Calculated properties

[Al(C₆H₄NO₂)(H₂O)₄]2+ in water, octahedral, singlet, ligand bound by 1 carboxyl O and 1 ring N; ligand, in any protonation state: picolinate | ωB97M-V/SMD//B3LYP-D4 with no outer waters | Wiberg bond order from Al to the ligand's carboxyl O 0.43 | Wiberg bond order from Al to the ligand's ring N 0.38 | lowest Wiberg bond order from Al to water 0.36 | highest Wiberg bond order from Al to water 0.38
[Al(C₂H₅NO₂)(OH)(H₂O)₄]2+ in water, octahedral, singlet, ligand bound by 1 carboxyl O, protonated at amine N; ligand, in any protonation state: glycinate | ωB97M-V/SMD//B3LYP-D4 with no outer waters | Wiberg bond order from Al to the ligand's carboxyl O 0.41 | Wiberg bond order from Al to hydroxide 0.59 | lowest Wiberg bond order from Al to water 0.33 | highest Wiberg bond order from Al to water 0.36